compound & case & method & remark & result \\
\hline
Mn transport along the Σ9 (221) symmetric [1-10]-tilt grain boundary in face-centered cubic Cu & - & RPBE & the same calculation in r2SCAN missed its lab check & energy of substitutional Mn relative to the lowest-energy Mn configuration there 0.00 eV; relative energy of the substitutional Mn–vacancy pair on Cu sites, referenced to the most stable Mn state there 0.26 eV; energy of interstitial or interstitialcy Mn above the most favourable Mn configuration there 0.80 eV \\
in-plane Mn diffusion at the Cu(111)/TiN(111) coincidence interface (N-terminated TiN) & matched at 4:3 surface cells, rotated by 30°, TiN strained by -2.4% and -2.4% & RPBE & the same calculation in r2SCAN missed its lab check; an idealized interface & energy of substitutional Mn relative to the lowest-energy Mn configuration there 0.00 eV; relative energy of the substitutional Mn–vacancy pair on Cu sites, referenced to the most stable Mn state there 0.05 eV \\
Mn diffusion along the coincidence interface of Cu(111) with Si-terminated 3C-SiC(111) & matched at 13:9 surface cells, rotated by 13.9°, SiC strained by -1.4% and -1.4% & RPBE & the same calculation in r2SCAN missed its lab check; an idealized interface & energy of substitutional Mn relative to the lowest-energy Mn configuration there 0.00 eV; relative energy of the substitutional Mn–vacancy pair on Cu sites, referenced to the most stable Mn state there 0.85 eV \\